Computed values

- bare, unpassivated NiSi(010) (space group No. 62, Pnma setting, b shortest), surface Ni atom (bonded to 5 Si, and to F of the adsorbate; 0.3 Å above the adsorbate-free surface's top heavy atom) beside intact adsorbed TaF5, surface coverage 0.89 nm⁻²: PBEsol ΔSCF on r²SCAN+rVV10 geometries (remark: its lab check passed, but had no case like this; the thin slab distorts; the surface is metastable, as it has a lower form; partly dissociated, with a bond stretched by over 18%; at best metastable, as a reacted form is lower) Ni 2p3/2 core-level shift with respect to the substrate line -0.97 eV